At the r²SCAN-D4//ωB97X-D3(BJ) level, gaseous TiF(NH2)⁻ (doublet, anion of: amidofluorotitanium) shows an electronic energy of the quartet relative to the doublet of 0.18 eV.

According to r²SCAN+rVV10, wurtzite-structure Al<sub>0.83</sub>Sc<sub>0.17</sub>N with 4.17% of its cation sites occupied by Gd (zero stress, one Al<sub>38</sub>Sc<sub>8</sub>Gd<sub>2</sub>N<sub>48</sub> special quasirandom structure (SQS)) has a mean Al charge state from Bader partitioning, positive for electron loss of 2.49 e, a mean Gd charge state from Bader partitioning, positive for electron loss of 1.85 e, a mean Sc charge state from Bader partitioning, positive for electron loss of 1.88 e and a mean N charge state from Bader partitioning, positive for electron loss of -2.37 e.

At the rev-vdW-DF2 level, cyclo[CH2CH2CH2CH2CH2CH2CH2CH2] adsorbed on Rh(211) shows a ΔZPE_ads of -0.09 eV, a q<sub>Bader</sub>(ads) of 0.03 e, a work function shift on adsorption at 1 adsorbate per 1.07 nm² of -0.78 eV and a harmonic ν<sub>max</sub> of the adsorbate of 2972 cm⁻¹.

At the DFT-HSE06 level, one N atom replacing one O atom in amorphous In-Ga-Zn oxide (In:Ga:Zn atomic ratio 3:1:1) (site: O, original coordination: 3 In (2.09, 2.12, 2.15 Å), Fermi level: CBM, reference states: ½N<sub>2</sub> and ½O<sub>2</sub>) (remark: a learned potential made the glass; not checked against measurements, and a related check on crystals missed; a single hole may be bound too weakly; one site in one model) shows a defect formation energy E^f[X^q] for q = 0 of 4.56 eV.

According to PBE0-D3(BJ)/SMD//B3LYP-D4, Si–H oxidation in SiH(SiH<sub>3</sub>)<sub>2</sub>–H (Si cluster model) by Cl<sub>2</sub>(aq) (etchant conc. 1 M, single-step oxidation, 3 added explicit H₂O) (remark: this method missed its lab check) has a Gibbs free energy of the reactant complex relative to the separated reactants at 25 °C of 27.3 kJ mol⁻¹, a Gibbs energy of the transition state relative to the separated reactants (Si-O forms, H-Cl forms, Si-H breaks, Cl-Cl breaks and 2 H transfers, 25 °C) of 44.3 kJ/mol and a ΔG<sub>PC</sub> relative to isolated reactants (T = 25 °C) of -291.1 kJ mol⁻¹.

According to RPBE//rev-vdW-DF2, the reaction Ru(acac)2* + O* → Ru(acac)* + CH3C(O)2CHC(CH3)O* on Ru(0001) (acac: acetylacetonate) (remark: this method puts whole depositions too far uphill) has a ΔE of reaction with adsorbates at infinite separation of -0.04 eV.

At the DFT-r2SCAN level, an Al interstitial defect in AsGa (net charge +3 e) shows an Al-As bond length (4 nearest As atoms) of 2.48 angstrom, a radial force constant k<sub>r</sub> between Al and each of its 4 nearest As neighbours of 4.6 eV/Å², an Al-Ga bond length (6 nearest Ga atoms) of 2.98 angstrom and a radial force constant k<sub>r</sub> between Al and each of its 6 nearest Ga neighbours of 1.7 eV/Å².

According to PBE0-D3(BJ)//ωB97X-D3(BJ), the gas-phase EI fragmentation pathway CCl<sub>2</sub>Br + e⁻ → CCl<sub>2</sub> + Br⁺ + 2e⁻ (remark: not checked against measurements) has a thermochemical threshold E<sub>th</sub>(0 K) of 14.21 eV.